Computed values

- Ni4ZnSn (C2/m): r2SCAN width of the photon-energy range with hyperbolic dispersion 0.00 eV, interband ε2 averaged over 800–2500 nm 30
- YZn11Al (C2/m): r2SCAN width of the photon-energy range with hyperbolic dispersion 0.00 eV, interband ε2 averaged over 800–2500 nm 39